Crystal, Symmetry, System, Method, Remark, Result
Ga3AlN4, #215, "neutral Ga vacancy defect (Vac_Ga), simulation box of 32 atoms", GGA-PBE, -, mean outward shift of the defect site's first shell of neighbours 0.191 Å; largest shift of a host atom 0.191 Å
zinc-blende SiGe, F-43m, -, r²SCAN, -, shear modulus (Hill average) 63.73 GPa; Young's modulus (Hill average) 153.4 GPa; elastic constant C11 150.3 GPa; elastic constant C12 54.15 GPa; elastic constant C44 76.97 GPa; Poisson's ratio (Hill average) 0.203
ZrSSe, #164, "two-dimensional crystal, 4L", LDA, -, cleavage energy 0.20 J/m2
Fe5CoNi2 (010), #35, 3.8-Å-thick slab, vdW-DF-cx, doubtful, spin polarisation near the Fermi level -59.89 %